With GGA-PBEsol, we obtain for MgCdSSe [P3m1] (at 3 GPa) a conduction-band effective mass of 0.17 m_0. Calculations on TiTaRuAl5 intermetallic [No. 123] with r²SCAN yield an enthalpy of formation of -0.34 eV atom⁻¹. Calculations on strontium tin fluoride (SrSnF6) [No. 149] (shear strain of +1.8% between the [11-20] and [1-100] directions) with GGA-PBEsol yield a low-frequency dielectric constant of 5.9. Calculations on MoHf2S6 [R-3] with r²SCAN+rVV10 (remark: without LO-TO splitting) yield a highest Γ-point phonon frequency of 344 cm^-1.